Simulation summary

r2SCAN run on CoLa₂Si₃ (Fmmm) finished: volume scaling exponent of the magnetic moment = 1.92, bulk modulus of elasticity = 88.2 GPa
r2SCAN run on PdAuO2 (P63/mmc) finished: volume scaling exponent of the magnetic moment = 0.34, bulk modulus of elasticity = 147 GPa
r2SCAN+U run on MgCoF4 (I-42m) finished: volume scaling exponent of the magnetic moment = 0.00, bulk modulus of elasticity = 79.2 GPa
r2SCAN run on SnGa₂Ti₃ (Cmmm) finished: volume scaling exponent of the magnetic moment = 11.6, bulk modulus of elasticity = 111 GPa
r2SCAN run on MoV₃Zr₂ (R-3m) finished: volume scaling exponent of the magnetic moment = 8.87, bulk modulus of elasticity = 140 GPa
r2SCAN run on CaZr2Zn6 (P6/mmm) finished: volume scaling exponent of the magnetic moment = 0.42, bulk modulus of elasticity = 87.1 GPa
r2SCAN run on TiVFe4 (F-43m) finished: volume scaling exponent of the magnetic moment = 1.30, bulk modulus of elasticity = 140 GPa
r2SCAN run on CoYP (P6₃/mmc) finished: volume scaling exponent of the magnetic moment = 3.32, bulk modulus of elasticity = 127 GPa
r2SCAN run on Pt₂RhV (P4/mmm) finished: volume scaling exponent of the magnetic moment = 3.11, bulk modulus of elasticity = 254 GPa
r2SCAN run on Co2MnS4 (Imma) finished: volume scaling exponent of the magnetic moment = 0.84, bulk modulus of elasticity = 86.1 GPa
r2SCAN run on Pd₂SrF₁₁ (I4/mcm) finished: volume scaling exponent of the magnetic moment = 0.00, bulk modulus of elasticity = 47.7 GPa
r2SCAN run on ScCoNi2C (P4/mmm) finished: volume scaling exponent of the magnetic moment = 1.47, bulk modulus of elasticity = 191 GPa
r2SCAN run on GaSr₂Ba₈ (C2/m) finished: volume scaling exponent of the magnetic moment = 0.25, bulk modulus of elasticity = 9.5 GPa
r2SCAN run on Zn₅Fe₃ (Cmmm) finished: volume scaling exponent of the magnetic moment = 0.76, bulk modulus of elasticity = 125 GPa
r2SCAN run on La2Fe3Co (R-3m) finished: volume scaling exponent of the magnetic moment = 0.94, bulk modulus of elasticity = 81.7 GPa
r2SCAN run on Fe₅ZrSi₃ (P4/mmm) finished: volume scaling exponent of the magnetic moment = 0.78, bulk modulus of elasticity = 166 GPa
r2SCAN run on Ni2PdTe4 (Fd-3m) finished: volume scaling exponent of the magnetic moment = 4.19, bulk modulus of elasticity = 82.0 GPa
r2SCAN run on Sn₂Sc₆O (Fm-3m) finished: volume scaling exponent of the magnetic moment = 0.54, bulk modulus of elasticity = 85.3 GPa
r2SCAN run on RuFeP₂ (Pmc2₁) finished: volume scaling exponent of the magnetic moment = 5.50, bulk modulus of elasticity = 189 GPa
r2SCAN run on Zn₂IrTi₅ (I4/mmm) finished: volume scaling exponent of the magnetic moment = 1.45, bulk modulus of elasticity = 143 GPa
r2SCAN run on RuHfSr₂O₆ (Fm-3m) finished: volume scaling exponent of the magnetic moment = 0.09, bulk modulus of elasticity = 185 GPa
r2SCAN run on hexagonal FeMnP (P-62m) finished: volume scaling exponent of the magnetic moment = 0.60, bulk modulus of elasticity = 187 GPa
r2SCAN run on MnPd4Zn3 (Pmmm) finished: volume scaling exponent of the magnetic moment = 0.13, bulk modulus of elasticity = 154 GPa
r2SCAN run on IrCo₈ (I4/mmm) finished: volume scaling exponent of the magnetic moment = 0.46, bulk modulus of elasticity = 209 GPa